Compound	System	Method	Remark	Result
a-InGaZnO4 obtained at a quenching rate of 3 K ps⁻¹	O atom (bonded to 2 In, 1 Ga and 1 Zn; 3.18 Å from the defect) at an O vacancy (charge 0; the missing O was bonded to 2 Ga and 1 Zn; nearest metals Zn at 1.4 Å, Ga at 1.6 Å, Ga at 2.6 Å, Ga at 3.2 Å and Zn at 3.5 Å)	LAK on r²SCAN geometries	such values missed their lab check; a learned potential made the glass; the sign means little, as η is near 1	oxygen-17 quadrupolar coupling C_Q -2.97 MHz
amorphous In-Ga-Zn oxide (In:Ga:Zn = 1:4:1)	O atom (neighbours Ga at 1.81 Å (which has 4 O), Ga at 1.84 Å (4 O), Ga at 2.01 Å (5 O); 2.26 Å from the defect) at an O vacancy holding one H (charge +1; as H on metal; the missing O was bonded to 3 Ga; nearest metals Ga at 1.8 Å, Ga at 2.0 Å, Ga at 2.1 Å, Ga at 2.8 Å and Ga at 3.4 Å)	HSE06 on r²SCAN geometries	such values missed their lab check; a learned potential made the glass	oxygen-17 quadrupolar coupling C_Q 6.32 MHz; EFG asymmetry parameter η 0.50